Calculated properties

amorphous SiO$_2$ with 4.1 OH/nm², reaction O-[C4H12NSi]* + Zr(NMe2)4 → O-Zr(NMe2)3* + [C4H12NSi]NMe2 (Zr(NMe2)4 = tetrakis(dimethylamido)zirconium) at a full inhibitor layer of bis(dimethylamino)dimethylsilane (bound by SiMe2(NMe2)2 + H* → SiC4H12N* + C2H7N; 2.1 per nm²), surface cell area 1.45 nm², p = 10 Pa / transition-state theory on optB88-vdW//r2SCAN+rVV10 (remark: not checked against measurements; an unconfirmed saddle; one patch of a glass that a learned potential made; the slab has a lower form; with estimated vibrations) / lg(k/s⁻¹) for the reaction starting from the adsorbed state, 250 °C -8.9